crystal & symmetry & case & functional & remark & result \\
\hline
rhombohedral SrNiSi2 & R3m, no. 160 & neutral Si_{i} center, 32-atom host supercell & r2SCAN & - & near-Fermi-level density of states (DOS, window half-width ≈ 0.4 eV) 0.324 states/eV per atom \\
tetragonal ordered Mg0.5Zn0.5Ag & P4/mmm, no. 123 & - & PBEsol & - & near-Fermi-level density of states (DOS, window half-width ≈ 0.4 eV) 0.253 states/eV per atom \\
tetragonal WRh6Sn & P4/mmm, no. 123 & Ta_{W} center, 1-in-4 replacement & SOGGA11 & - & near-Fermi-level density of states (DOS, window half-width ≈ 0.4 eV) 0.717 states/eV per atom \\
cubic Fe11Si5 & Pm-3m, no. 221 & Bi_{Fe} center (next to 8 Fe), 1-in-22 replacement & PBEsol & - & near-Fermi-level density of states (DOS, window half-width ≈ 0.4 eV) 0.710 states/eV per atom; spin polarisation of the electronic states near the Fermi level 35.56 %; net spin magnetic moment per cell 21.15 μB; max. atomic spin moment ms 2.657 μB \\
hexagonal Nb3Te4 & P63/m, no. 176 & In_{Nb} center, 1-in-18 replacement & PBEsol & doubtful: this method may have relaxed the cell to another structure than the given one & near-Fermi-level density of states (DOS, window half-width ≈ 0.4 eV) 0.466 states/eV per atom \\
Sc5Ga2Si & Fmmm & - & MS0 & - & near-Fermi-level density of states (DOS, window half-width ≈ 0.4 eV) 0.958 states/eV per atom \\
beta-Nb2C & P-31m & Hf substituting for Nb, 1 in 18 & r2SCAN+rVV10 & - & near-Fermi-level density of states (DOS, window half-width ≈ 0.4 eV) 0.479 states/eV per atom \\
trigonal W2Mo5CrN8 & P3m1, no. 156 & - & WC & - & near-Fermi-level density of states (DOS, window half-width ≈ 0.4 eV) 0.471 states/eV per atom \\